Simulation summary

According to BEEF-vdW on rev-vdW-DF2 geometries, an ordered monolayer of the sulfonic acid C8H18O3S (R-SO3H → RSO3* + ½ H2, R = octyl) on pristine Co(0001) (packing density 3.81 molecules/nm², 1 per supercell) (remark: not checked against measurements) has a grafting energy per molecule from the vapour onto the ungrafted surface (favourable when negative) of -1.27 eV and a bare-substrate work function of 5.14 eV.